Computed values

amorphous SiO2 with 4.1 OH per nm², reaction C6H4N3* + H* → benzotriazole at a full inhibitor layer of benzotriazole (bound by benzotriazole + OH* → C6H4N3* + H2O; 2.1 per nm²), 1.45 nm² cell; transition-state theory on optB88-vdW//r2SCAN+rVV10 (remark: r2SCAN+rVV10 missed its lab check on layers' densities and losses; one patch of a glass that a learned potential made; the slab has a lower form); −kB d ln k_des/d(1/T) of the gaseous product at 250 °C 0.99 eV; log10[k_des(product) (s⁻¹)] at 250 °C 7.6